Crystal & Space group & Case & Functional & Remark & Formation energy [eV] \\
\hline
InGa4AlN6 & P3m1 & neutral Ga vacancy (site 4 of 4), 36-atom cell, from the pure elements & DFT (PBEsol) & - & 7.6 \\
In2PAs & R3m & neutral In vacancy (next to 1 As and 3 P), 28-atom cell, from the pure elements & PBE+D3(BJ) & doubtful: it includes the strain energy of another functional's geometry & 4.2 \\